Computed values

Formula; Symmetry; Case; Theory; Remark; Result
C1 W2; P3̄1m; dissolved Mo, rich limits set by the pure elements or spontaneous vacancies, ignoring other compounds; optB86b-vdW on r2SCAN geometries; the same calculation in r2SCAN missed its lab check; "equilibrium E_a for W-vacancy-assisted diffusion from the ground-state site, W-rich 4.38 eV; equilibrium E_a for W-vacancy-assisted diffusion from the ground-state site, C-rich 4.30 eV"
C1 W1; P6̄m2; dissolved Na, rich limits set by the pure elements or spontaneous vacancies, ignoring other compounds; r2SCAN; "this method missed its lab check; may not be converged with the cell's size; this route is in doubt"; "equilibrium E_a for W-vacancy-assisted diffusion from the ground-state site, W-rich 9.27 eV; equilibrium E_a for W-vacancy-assisted diffusion from the ground-state site, C-rich 8.80 eV"
Si2 W1; I4/mmm; dissolved Co, rich limits set by the pure elements or spontaneous vacancies, ignoring other compounds; r2SCAN; "this method missed its lab check; may not be converged with the cell's size; the lone guest isn't fully relaxed; this route is in doubt"; "equilibrium E_a for W-vacancy-assisted diffusion from the ground-state site, W-rich 10.35 eV; equilibrium E_a for Si-vacancy-assisted diffusion from the ground-state site, W-rich 2.18 eV; equilibrium E_a for W-vacancy-assisted diffusion from the ground-state site, Si-rich 8.99 eV; equilibrium E_a for Si-vacancy-assisted diffusion from the ground-state site, Si-rich 3.62 eV"